Simulation summary

At the HSE06 on r2SCAN geometries level, a Zn atom (bonded to 4 O; 3.23 Å from the defect) at an O vacancy holding one H (charge +1; as H on metal; the missing O was bonded to 1 In and 2 Ga; nearest metals In at 2.0 Å, Ga at 2.7 Å, Ga at 2.9 Å, Zn at 3.2 Å and Zn at 3.3 Å) in a-InGaZnO4 at a low density of 4.75 g/cm³ (remark: such values missed their lab check; a learned potential made the glass; includes a lasting rearrangement of the glass; the sign means little, as η is near 1) shows a ⁶⁷Zn NMR quadrupolar coupling parameter C_Q of -29.2 MHz.